Simulation summary

## ordered Mg0.375Cd0.5Hg0.125Se in Pm, biaxial ε∥ = +2%, (010) plane
revPBE+D3 results
hole effective mass mh* harmonically averaged over directions: 0.330 m0
strain-induced change in total energy: 3.517 meV/atom
mean in-plane stress (negative in compression): 1.085 GPa

## sodium plumbite in C2/c
vdW-DF2 results
remark: doubtful
hole effective mass mh* harmonically averaged over directions: 6.979 m0

## gallium(II) selenide, freestanding sheet, at the lattice parameters of GaTe
PBEsol results
hole effective mass mh* harmonically averaged over directions: 0.992 m0

## C in Ia-3, +1.2% biaxial strain in the (110) plane
PBEsol results
hole effective mass mh* harmonically averaged over directions: 0.496 m0
strain-induced change in total energy: 5.446 meV/atom
mean in-plane stress (negative in compression): 13.19 GPa
measured: unstrained C (diamond, Fd-3m): hole mass = 0.75 m_e (298 K)

## Mg2GeSiN4 in Pc, +4.5% shear strain between [100] and [010]
LDA results
hole effective mass mh* harmonically averaged over directions: 1.666 m0
strain-induced change in total energy: 5.338 meV/atom
shear stress: 3.431 GPa

## cubic cadmium selenide in F-43m
PBEsol results
hole effective mass mh* harmonically averaged over directions: 0.129 m0
measured: CdSe (P63mc): hole mass = 0.6 m_e

## ordered W0.75Mo0.25Se2 in Pmm2, biaxial ε∥ = +4.5%, (010) plane
PBE+D3(BJ) results
hole effective mass mh* harmonically averaged over directions: 0.702 m0
strain-induced change in total energy: 52.05 meV/atom
mean in-plane stress (negative in compression): 8.782 GPa

## PX-phase lead titanium oxide, uniaxial strain ∥ [001]: +2%, transverse dimensions constant
PBE results
hole effective mass mh* harmonically averaged over directions: 1.184 m0
strain-induced change in total energy: 3.302 meV/atom
applied uniaxial stress (σ > 0 for tension): 3.380 GPa

## CsLuHf2O6 in Amm2, at 1.5 GPa
r²SCAN results
hole effective mass mh* harmonically averaged over directions: 1.705 m0

## CdMg4S5 in R3m
PBEsol results
hole effective mass mh* harmonically averaged over directions: 0.609 m0

## α-lithium metaaluminate in R-3m, biaxial ε∥ = -0.75%, (0001) plane
r2SCAN+D3(BJ) results
remark: doubtful
hole effective mass mh* harmonically averaged over directions: 1.710 m0

## MgLaLuO4 in I4mm, at 3 GPa
r²SCAN results
hole effective mass mh* harmonically averaged over directions: 2.145 m0

## lithium iron(III) pyrophosphate in P21, -2% strain applied along the [001] axis
PBE results
remark: not the ground state; doubtful
hole effective mass mh* harmonically averaged over directions: 1.743 m0

## Tl2SnPbI6 in P4/mmm
LDA results
hole effective mass mh* harmonically averaged over directions: 0.047 m0

## YInBN3 in I4mm
PBE results
remark: doubtful: the gap is so narrow that the bands may be inverted
hole effective mass mh* harmonically averaged over directions: 0.331 m0

## In2GaAlO6 in Cm, +2% biaxial strain in the (001) plane
LDA results
hole effective mass mh* harmonically averaged over directions: 3.026 m0

## thortveitite-type cadmium pyrovanadate, biaxial ε∥ = -3.6%, (001) plane
PBE results
remark: doubtful
hole effective mass mh* harmonically averaged over directions: 2.181 m0

## brownmillerite Sr2In2O5 in Ima2, +0.8% strain applied along the [100] axis
PBE results
remark: doubtful
hole effective mass mh* harmonically averaged over directions: 0.781 m0

## B2Te5 in I4/m
PBE+D3(BJ) results
hole effective mass mh* harmonically averaged over directions: 0.328 m0

## In2GaAlN4 in P3m1, +2.4% uniaxial strain along [0001]
GLLB-SC results
hole effective mass mh* harmonically averaged over directions: 0.422 m0

## ordered Hf0.5Zr0.5CO4 in I-4m2, at 6 GPa
PBEsol results
remark: doubtful: the k-points may have missed a band edge, or a crossing of bands
hole effective mass mh* harmonically averaged over directions: 2.137 m0

## open-framework silicon (Si24), biaxial ε∥ = +3%, (100) plane
PBEsol results
hole effective mass mh* harmonically averaged over directions: 0.293 m0
strain-induced change in total energy: 22.41 meV/atom
mean in-plane stress (negative in compression): 5.319 GPa
measured: unstrained Si (Fd-3m): hole mass = 0.49 m_e (300 K)

## witherite (BaCO3) in Pnma
PBE results
remark: doubtful
hole effective mass mh* harmonically averaged over directions: 3.528 m0

## ordered Hf0.5Zr0.5Se2 in P-4m2
PBE results
remark: doubtful: the gap is so narrow that the bands may be inverted
hole effective mass mh* harmonically averaged over directions: 0.271 m0